Computed values

crystal; system; theory; remark; result
pristine Mo(110); "reaction MoO2(acac)2 → C10H13MoO6* + H* (by C-H scission; MoO2(acac)2 = bis(acetylacetonato)dioxomolybdenum) at a full inhibitor layer of aniline (bound by aniline → C6H6N* + ½ H2; 2.6 per nm²), in-plane cell area 1.54 nm²"; optB88-vdW//r2SCAN+rVV10; "not checked against measurements; a product has no bond to the surface, and might desorb"; E(adsorbed products) − E(separated reactants) -1.12 eV
a-HfO2 with a surface OH coverage of 6.7 per nm²; "reaction O-H* + Hf(MeCp)2Me2 → O-Hf(MeCp)2Me* + CH4 (Hf(MeCp)2Me2 = dimethylbis(methylcyclopentadienyl)hafnium) at a full inhibitor layer of (dimethylamino)trimethylsilane (bound by SiMe3(NMe2) + H* → SiC3H9* + C2H7N; 2.5 per nm²), in-plane cell area 1.19 nm²"; r2SCAN+rVV10; "not checked against measurements; a surface atom is drawn up, over an unknown barrier; one patch of a glass that a learned potential made"; "E(adsorbed products) − E(separated reactants) -0.98 eV; reaction energy between isolated reactants and isolated products -0.76 eV"
reaction Ir(Cp)* + O* → Ir* + cyclo[CH(O)CHCHCHCH]* on Ir(111); -; r2SCAN+rVV10//rev-vdW-DF2; this method puts whole depositions too far uphill; reaction energy E_rxn, non-interacting separate adsorbates 1.09 eV
fluorinated β-Ga2O3(010) with 11.6 F/nm²; ligand transfer F* + CCl4 → Cl* + CFCl3, which hands Cl to a top Ga atom (originally bonded to 3 F and 2 O), 1.37 nm² slab cell; rev-vdW-DF2//r2SCAN+rVV10; "not checked against measurements; the ligand ends on another atom; the surface is metastable, as it has a lower form"; ΔE (separated reactants → separated products) -0.50 eV
the reaction AlH(CH3)2* → Al(CH3)2* + H* on Al/Ni-terminated NiAl(110) precovered with 8.5 CO per nm²; 0.94 nm² cell; r2SCAN+rVV10//rev-vdW-DF2; "this method puts whole depositions too far uphill; the products may have a lower form, or attract"; reaction energy E_rxn, non-interacting separate adsorbates -0.24 eV
amorphous Al2O3 with 7.2 OH per nm²; reaction HfCl4 → HfCl3* + Cl*, 1.11 nm² cell; ωB97M-V//r2SCAN+rVV10; "not checked against measurements; one patch of a glass that a learned potential made; other bonds change too; the product is barely a minimum; the slab has a lower form"; E(adsorbed products) − E(separated reactants) -2.68 eV
pristine Ru(0001); "reaction HfCp(OMe)3 → Hf(C5H5)(OMe)2* + OMe* (HfCp(OMe)3 = (cyclopentadienyl)trimethoxohafnium) at a full inhibitor layer of (dimethylamino)trimethylsilane (bound by SiMe3(NMe2) → SiC5H14N* + ½ H2; 1.9 per nm²), in-plane cell area 1.57 nm²"; rev-vdW-DF2//r2SCAN+rVV10; "not checked against measurements; the inhibitors move aside, over an unknown barrier"; E(adsorbed products) − E(separated reactants) -0.04 eV
hydrogenated a-SiCN containing 39 atom % H (Si36N22C28H54 supercell); reaction Si-CH3 + HF → Si-F + CH4 of one molecule with one Si-CH3 bond, arithmetic mean across 3 typical bonds; rev-vdW-DF2 on r2SCAN+rVV10 geometries; "the same calculation in r2SCAN+rVV10 missed its lab check on reaction energies; the glass is a bond-switching model"; energy of reaction (referenced to the free gas and pristine glass, with the byproduct desorbed to the gas phase, negative when favorable) -1.54 eV
non-crystalline SiO2 carrying 4.1 Si-CH3 moieties per nm²; etch step (*O)2Si(CH3)2 + HF(g) + H2O(g) → (*O)SiF(CH3)2 + *OH + H2O(g) (HF breaking the Si-O back bond, with H2O as the proton's relay), Si site with initial bond lengths Si-O 1.64, 1.65 Å and Si-C 1.84, 1.85 Å, breaking the 1.65 Å bond, 1.45 nm² cell; RPBE//r2SCAN+rVV10; "not checked against measurements; one patch of a glass that a learned potential made; one site of one small amorphous model"; ΔE_r for the most favorable site identified (isolated reactants → isolated products) -1.58 eV
step Cu(CH3NC(CH3)NCH2)* → Cu* + CH3NC(CH3)NCH2* on the Al-terminated θ-CuAl2(001) surface; -; r2SCAN+rVV10//rev-vdW-DF2; "this method puts whole depositions too far uphill; the surface itself rearranges"; reaction energy E_rxn, non-interacting separate adsorbates -0.51 eV
reaction Al(N(CH3)2)2(CH3)* → Al(N(CH3)2)(CH3)* + N(CH3)2* on Al-terminated Al3Ta(110); -; RPBE//rev-vdW-DF2; this method puts whole depositions too far uphill; reaction energy E_rxn, non-interacting separate adsorbates 0.10 eV
stepped Si(001)-2x1:H surface, SB steps, no rebonding at the edge; reaction SiH3(g) + H* → SiH4(g) (abstraction by a radical) at a surface Si atom at a step's edge, in-plane supercell area 4.73 nm²; HSE06-D3(BJ)//r2SCAN+rVV10 with a CCSD(T) cluster correction; not checked against measurements; "energy of the separated products relative to the separated reactants -0.57 eV; ΔE_rxn from the separated reactants to the adsorbed products, prior to desorption -0.84 eV; desorption energy E_des (gaseous product) 0.27 eV"
reaction Ti(N(CH3)2)2* → Ti(CH3NCH2)(N(CH3)2)* + H* on Al-terminated γ-TiAl(110); -; optB88-vdW//rev-vdW-DF2; this method puts whole depositions too far uphill; reaction energy E_rxn, non-interacting separate adsorbates -0.26 eV
β-Si3N4(0001) terminated with 6.0 NH2 and 6.0 NH groups per nm²; "reaction N-H* + N-Hf(NH2)3* → (N)2Hf(NH2)2* + NH3 (condensation; following N-H* + HfCl4 → N-HfCl3* + HCl and then N-HfCl3* + NH3 → N-HfCl2(NH2)* + HCl and then N-HfCl2(NH2)* + NH3 → N-HfCl(NH2)2* + HCl and then N-HfCl(NH2)2* + NH3 → N-Hf(NH2)3* + HCl; the grafted Hf is bonded to one N and two NH2 of the surface), in-plane supercell area 1.50 nm²"; RPBE//r2SCAN+rVV10; not checked against measurements; "reaction energy including product desorption -0.58 eV; reaction energy to separated products at the most favorable site found -0.62 eV; pre-desorption reaction energy (to adsorbed products) -0.45 eV; desorption energy E_des (gaseous product) -0.14 eV"
decomposition of the ZnF adsorbate to Zn and F adatoms on tungsten (110); -; rev-vdW-DF2; this method puts whole depositions too far uphill; reaction energy E_rxn, non-interacting separate adsorbates -0.27 eV
reaction H2* → 2 H* on Al/Sc-terminated Al3Sc(111) precovered with 13.8 N per nm²; slab cell with a surface area of 1.16 nm²; rev-vdW-DF2; "not checked against measurements; the surface itself rearranges; the layer rearranges into a lower form than its reference; the layer is metastable"; reaction energy E_rxn, non-interacting separate adsorbates -1.50 eV